When CsTlSnCl<sub>5</sub>Br [Imm2] is calculated with mBEEF, the m<sub>e</sub>* is 0.61 m_e.
When RbMgH<sub>2</sub>F [P4/mmm] is calculated with vdW-DF2, the mean atomic volume is 14.2 Å³/atom.
When MgCd<sub>2</sub>Se<sub>2</sub>Te [Cm] is calculated with HISS, the mean atomic volume is 29.9 Å³/atom.
When InGa<sub>3</sub>P<sub>2</sub>As<sub>2</sub> [R3m] ([0001], [1-100] shear strain component = +3.38%) is calculated with hybrid DFT (HSE06), the mean nearest-neighbor separation is 2.428 angstrom, the shortest center-to-vertex distance in the P coordination polyhedron is 2.370 angstrom and the d<sub>max</sub> from P to its first coordination shell is 2.550 angstrom.
We ran DFT (r2SCAN) on BaLaIr<sub>2</sub>Ge<sub>6</sub> [Amm2] and found that its formation energy per atom is -0.67 eV/atom.
We ran hybrid DFT (HSE06) on Y<sub>2</sub>Pt<sub>6</sub>B [Fm-3m] (lattice fixed to that of Y<sub>2</sub>Ni<sub>6</sub>B) and found that its density of states N(E) averaged over approximately E<sub>F</sub> ± 0.2 eV is 0.600 states/eV per atom.
We ran BEEF-vdW on CsSnH [Ama2] and found that its calculated band-gap energy is 0.54 eV.
When Hg<sub>2</sub>Mg<sub>2</sub>STe<sub>2</sub>Se [Amm2] is calculated with DFT (PBEsol), the calculated direct band gap is 0.411 eV.
When CuGeP<sub>2</sub> [I-42d] is calculated with DFT-LDA, the min. optical phonon freq. at Γ (imag. as negative) is 99.44 cm^-1.
We ran SevenNet-0 (machine-learned potential) on Y<sub>3</sub>NiGa<sub>3</sub>Si<sub>2</sub> [P-62m] and found that its single-crystal elastic constant C44 is 37.71 GPa, its isotropic Poisson ratio (VRH) is 0.356, its isotropic aggregate V<sub>P</sub> is 4.475 km s⁻¹, its v<sub>t</sub> (polycrystal) is 2.116 km s⁻¹ and its Debye temperature Θ<sub>D</sub> from the average sound velocity is 266.0 K.
When Au<sub>2</sub>SiTe<sub>3</sub> [Cmc2<sub>1</sub>] is calculated with MACE-MPA-0+D3(BJ) (machine-learned potential), the mean atomic volume is 28.3 Å³/atom.
When GeSi<sub>5</sub> [Imm2] (+1% uniaxial deformation along [001]) is calculated with DFT (r2SCAN), the energy difference ΔE with respect to the unstrained lattice is 0.834 meV per atom and the uniaxial stress (tension positive) is 1.338 GPa.
When Sr<sub>2</sub>Ir<sub>2</sub>GaSi [P4mm] (lattice fixed to that of Sr<sub>2</sub>Ir<sub>2</sub>GaGe) is calculated with DFT (r2SCAN), the calculated band-gap energy is 0.00 eV.
We ran DFT (PBEsol) on Ba2MgS2BrCl [I4mm] and found that its m<sub>e</sub>* is 0.79 m_e.
We ran r2SCAN+rVV10 on Zr<sub>2</sub>ZnIn [P4/mmm] and found that its density of states N(E) averaged over approximately E<sub>F</sub> ± 0.4 eV is 0.778 states/eV per atom.
When RuRh<sub>2</sub>Pt [I-4m2] (+0.5% uniaxial deformation along [001]) is calculated with DFT (r2SCAN), the mean atomic volume is 14.0 Å³/atom.
We ran r2SCAN+SOC on LiGaSnS<sub>4</sub> [I-4] and found that its mean atomic volume is 23.4 Å³/atom.
When Cd<sub>2</sub>HgSTe<sub>2</sub> [P3m1] is calculated with PET-OMat-S (machine-learned potential), the formation energy per atom is -0.38 eV/atom.
When HfVS<sub>2</sub>Te<sub>2</sub> [P-6m2] is calculated with r2SCAN+rVV10, the min. optical phonon freq. at Γ (imag. as negative) is 20.88 cm^-1.
When WF3 [C2/m] (+0.8% biaxial strain in the (001) plane) is calculated with r2SCAN+rVV10 (remark: without LO-TO splitting), the maximum zone-center phonon frequency (no LO-TO splitting) is 601 cm^-1.
When AuF<sub>2</sub> [Cmce] (+2% uniaxial deformation along [001]) is calculated with rVV10 (remark: without LO-TO splitting), the maximum zone-center phonon frequency (no LO-TO splitting) is 454 cm^-1.
When NbZn [P2<sub>1</sub>/m] is calculated with DFT (r2SCAN), the mean bond length between the Nb site and its 14 nearest neighbours is 2.946 angstrom.
When Mn2AlSi2 [P-3m1] is calculated with r2SCAN+rVV10 (remark: not the ground state), the formation energy per atom is -0.17 eV/atom.
We ran PET-OMAD-S (machine-learned potential) on Au<sub>2</sub>InPd<sub>2</sub>Sb [P-4m2] and found that its min. optical phonon freq. at Γ (imag. as negative) is 55.97 cm^-1.